First-principles data

## monoclinic O6OsSr2Ta(110) surface (C2/m, no. 12)
DFT (r2SCAN) results
electron work function: 3.47 eV